Computed values

vacuum-separated HfO₂ (100) slab containing 6 cation planes and constructed from the antipolar orthorhombic structure (space group Pbca), indices based on a 10.0 × 5.2 × 5.0 Å unit cell, -1.5% in-plane biaxial strain, no adsorbates
functional: HSE06 on r²SCAN+rVV10 geometries
remark: not checked against measurements; it may have no barrier to the lower form; only metastable
surface energy (mean of both faces, relative to the equally strained crystal): 2.02 J/m²
energy relative to the bulk monoclinic (P21/c) phase without strain: 616.3 meV per cation
magnitude of the difference between its faces' vacuum levels: 0.35 eV

dissociation of Al(CH₃)₃* into Al(CH₃)₂* and CH₃* on the Al-terminated RuAl(100) slab precovered by PF₃ at 1.9 per nm², cell cross-section 1.07 nm^2
functional: harmonic transition-state theory on RPBE//rev-vdW-DF2
remark: an adsorbed state may be short-lived
log10 of the forward rate constant in s⁻¹ (200 °C): 6.3
log10 of the forward rate constant in s⁻¹ (300 °C): 7.5
log10 of the forward rate constant in s⁻¹ (400 °C): 8.4

zinc-blende GaAs (space group F-43m), Ti on Ga's site, charge 0, spin 1/2, about D2d symmetry, nucleus: Ga with 4 As at 2.45 to 2.46 Å, 4.01 Å from the atom with the most spin, mean of 4 alike
functional: PBEsol on HSE06 geometries
remark: a mean over unlike nuclei or directions; another electronic state than HSE06's
net spin on the atom (in its Voronoi cell): 0.007 electrons

Al in place of Mo at the coincidence heterointerface of tetragonal MoSi₂(110) and O-terminated trigonal α-quartz SiO₂(0001), one solute per 1.59 nm² of interface, lattice-matched at 9:7 surface cells with a 19° twist, mismatch strain of 4.4% and 4% taken up by SiO₂
functional: DFT-r2SCAN
remark: this method missed its lab check; an idealized interface, with no sites tried inside the SiO2; the partner has distorted; the conductor would break within itself first; the fracture surfaces are metastable; the bare oxygen-rich face may have a lower form
Rice-Wang change in the work of separation per solute atom (negative if embrittling) (solute on the MoSi2 fracture surface): -0.47 eV
change in the work of separation per area (solute on the MoSi2 fracture surface): -0.05 J/m²

RuTi (space group No. 221), rhodium diffusing by the vacancy mechanism, starting from Rh_Ti + V_Ti, lowest-energy pair with Rh moved to the Ru site
functional: optB86b-vdW on r²SCAN geometries
remark: the same calculation in r2SCAN missed its lab check; an upper bound
activation energy of diffusion at a fixed vacancy concentration: 2.59 eV

a-InGaZnO (In:Ga:Zn = 1:3:2), O atom (bonded to 1 Ga and 2 Zn; to 1 In, 1 Ga and 2 Zn without the defect; 3.80 Å from the defect) at an O vacancy holding one H (charge -1; as H on metal; the missing O was bonded to 2 In, 1 Ga and 1 Zn; nearest metals Ga at 2.1 Å, In at 2.2 Å, Zn at 2.2 Å, In at 2.4 Å and Zn at 3.2 Å)
functional: DFT-r2SCAN
remark: such values missed their lab check; a learned potential made the glass; it may ionize in a larger cell; metals trap two of the electrons, and in HSE06 such forms are almost never as stable as charge +1
quadrupole coupling C_Q of ¹⁷O: 2.19 MHz
field-gradient asymmetry η: 0.84

cubic Sc2O3 (space group Ia-3), Ti migration by the vacancy mechanism, path: the lowest for long-range travel, on Sc's site, paired with a vacancy of Sc, charge -2
functional: DFT-r2SCAN
remark: a rival form or path lies close; not checked against measurements
lowest principal value of the saddle's elastic dipole less the ground state's orientation average (positive if it expands the crystal): -5.2 eV
middle principal value of the saddle's elastic dipole less the ground state's orientation average (positive if it expands the crystal): 6.6 eV
highest principal value of the saddle's elastic dipole less the ground state's orientation average (positive if it expands the crystal): 17.1 eV

MgZn3Se4 (space group P-43m), Ti on Zn's site, an ordered alloy
functional: G₀W₀@r²SCAN + r²SCAN relaxation energies
remark: less sure for a partly filled d or f shell; the host's gap may be too narrow; not converged with the cell's size; not checked against measurements
transition level above valence band (+2/+1): 1.04 eV

a-InGaZnO (In:Ga:Zn = 10:1:1), O atom (bonded to 3 In at 2.13 to 2.15 Å), defect-free, melt-quenched sample 5
functional: r²SCAN with semicore states
remark: such values missed their lab check; a learned potential made the glass
quadrupole coupling C_Q of ¹⁷O: 4.66 MHz

lone N₂ molecule on free-standing 2D 1H-WS₂ with one S vacancy in the top plane and one in the bottom plane, as close as possible, chemisorbed, molecule dissociated
functional: r²SCAN+rVV10
remark: one such state, which may not be the lowest
distance of its centre of mass from the sheet's mid-plane: 0.00 Å
lateral distance of its centre of mass from the defect's centre: 0.00 Å
Bader charge of the molecule's atoms together: -1.85 e
shortest distance from the molecule's N to the sheet's W: 2.04 Å
N-N distance between the molecule's formerly bonded atoms: 1.571 Å
largest displacement of an atom of the sheet: 0.25 Å

(112̄0) surface of α-AlF₃, reaction Al* + 3 F* + 3 Zn(C2H5)2(g) → Al vacancy + Al(C2H5)3(g) + 3 ZnF(C2H5)(g) at a top Al atom (originally bonded to 5 F), 1.39 nm^2 surface supercell
functional: ωB97M-V//r²SCAN+rVV10
remark: r2SCAN+rVV10 missed its lab check on which materials etch
overall reaction energy per atom removed: 6.35 eV

wurtzite GaN (space group No. 186), fluorine–lithium complex (Fᵢ–Li_Ga), spin magnetic moments of 1 and 0 μB in charge states 0 and -1, respectively
functional: DFT-HSE06
remark: the same atoms are lower as another defect; from an extrapolated curve; such barriers missed their lab check, and real ones can be far lower
classical capture barrier from the configuration-coordinate curves (hole capture at charge -1): 0.08 eV

Ru (space group No. 194), Sn randomly substituted for Ru, mean over directions with stationary atoms, 12.0 defects for every 100 sites of the host lattice
functional: LDA + Kubo-Greenwood on PBEsol geometries
residual resistivity: 84.6 μΩ cm
residual resistivity per defect concentration: 7.1 μΩ cm per % of sites

amorphous Ga2O3, O atom (bonded to 3 Ga; 2.48 Å from the defect) at an O vacancy holding one H (charge -1; as H on metal; the missing O was bonded to 3 Ga; nearest metals Ga at 1.9 Å, Ga at 2.0 Å, Ga at 2.2 Å, Ga at 3.0 Å and Ga at 3.2 Å)
functional: HSE06 on r²SCAN geometries
remark: such values missed their lab check; a learned potential made the glass; metals trap two of the electrons
quadrupole coupling C_Q of ¹⁷O: 5.20 MHz

rutile O₂Sn (space group No. 136), substitutional sulfur on the oxygen site (SO), spin magnetic moments of 1 and 0 μB in charge states +1 and 0, respectively
functional: HISS
remark: one charge is never the lowest (negative U); such barriers missed their lab check, and real ones can be far lower
classical capture barrier from the configuration-coordinate curves (electron capture at charge +1): 0.64 eV
Marcus capture barrier (electron capture at charge +1): 0.55 eV
classical capture barrier from the configuration-coordinate curves (hole capture at charge 0): 0.17 eV
Marcus capture barrier (hole capture at charge 0): 0.15 eV

a-InGaZnO (In:Ga:Zn = 2:1:3), Ga atom (bonded to 4 O at 1.83 to 1.91 Å), defect-free, melt-quenched sample 3
functional: r²SCAN with semicore states
remark: such values missed their lab check; a learned potential made the glass
quadrupole coupling C_Q of ⁷¹Ga: 12.1 MHz

IrO₂ (space group No. 136), vanadium diffusing by the vacancy mechanism, substitutional on the Ir site, paired with V_Ir
functional: DFT-r2SCAN
Bader charge of V (at the transition state): 2.26 e
magnetic moment of V (at the transition state): 0.02 μB
relaxation volume (at the transition state): 0.3 Å³
shortest V-O distance (at the transition state): 1.69 Å

BN (space group No. 216), germanium interstitial migration, path: the lowest for long-range travel, charge 0
functional: DFT-r2SCAN
remark: not checked against measurements
migration barrier at a hydrostatic volume change of -1.5%: 6.046 eV
migration barrier at a hydrostatic volume change of +1.5%: 6.067 eV
migration barrier at -2% biaxial strain in the (001) plane in the most favourable orientation: 6.617 eV
migration barrier at -1% strain under uniaxial stress along [110] in the most favourable orientation: 6.158 eV
migration barrier at +1% strain under uniaxial stress along [110] in the most favourable orientation: 6.103 eV

a-InGaZnO₄ at a low density of 5.24 g/cm³, O atom (bonded to 1 In, 1 Ga and 2 Zn; 3.11 Å from the defect) at an O vacancy holding one H (charge -1; as H on metal; the missing O was bonded to 2 In and 1 Zn; nearest metals In at 1.5 Å, In at 1.8 Å, Zn at 2.1 Å, Ga at 3.3 Å and Zn at 3.5 Å)
functional: LAK on r²SCAN geometries
remark: such values missed their lab check; a learned potential made the glass; it may ionize in a larger cell; metals trap two of the electrons, and in HSE06 such forms are almost never as stable as charge +1
quadrupole coupling C_Q of ¹⁷O: 1.56 MHz

NTa (space group No. 187), substitutional lithium on the tantalum site (LiTa), rich limits from the elemental reference phases or the onset of spontaneous vacancy formation, neglecting secondary compound phases
functional: RPBE on r²SCAN geometries
remark: not checked against measurements; a structure wasn't relaxed in its final electronic state
solution energy (Ta-rich, Li from bulk Li): 1.92 eV
solution energy (N-rich, Li from bulk Li): 0.03 eV

a-InGaZnO (In:Ga:Zn = 1:2:1), O atom (of a hydroxyl; neighbours Ga at 1.88 Å (which has 4 O), Zn at 2.07 Å (4 O); H at 0.969 Å; 0.97 Å from the defect) at interstitial H (charge -1; as a hydroxyl; nearest metals Ga at 2.4 Å, Zn at 2.6 Å, In at 3.0 Å, Ga at 3.1 Å and Ga at 3.5 Å)
functional: HSE06 ΔSCF on r²SCAN geometries
remark: a learned potential made the glass; it may ionize in a larger cell; metals trap two of the electrons, and in HSE06 such forms are almost never as stable as charge +1; without the cell's charged background, about 0.2 eV higher per unit of positive charge
core-level O 1s binding-energy shift (relative to its element's mean in the defect-free film): 1.83 eV

zinc blende Al₀.₆₇Sc₀.₃₃N co-doped with 4.17% Mg and 4.17% Si on the cation sites, fully relaxed Al₂₈Sc₁₆Si₂Mg₂N₄₈ supercell, one special quasi-random structure
functional: HSE06 on r²SCAN+rVV10 geometries
remark: not checked against measurements
energy relative to the wurtzite phase: 99.7 meV per formula unit

Al(CH₃)₂Cl* → Al(CH₃)Cl* + CH₃* on F-precovered (11.9 nm⁻²) Al/Rh-terminated RhAl(110), cell cross-section 1.01 nm^2
functional: RPBE//rev-vdW-DF2
remark: the layer has a lower arrangement that the search missed; the saddle has no imaginary mode on a rigid slab; the surface itself rearranges; the layer rearranges into a higher form than its reference, and a lower one may exist; may include a further rebuilding of the surface; any barrier to entering the layer is left out
energy of the transition state relative to the gas-phase reactant: -0.08 eV

gas-phase reaction MoH2Cp2 + Si(NH2)(OSiH3)3 → MoH(NHSi(OSiH3)3)Cp2 + H2, second reactant: a molecular model of an amino group on oxide; surface modeled: silicon oxynitride
functional: ωB97X-D3(BJ)
reaction entropy at 298 K and 1 bar: -95.1 J/(mol K)
zero-point contribution to the reaction enthalpy: -14.8 kJ/mol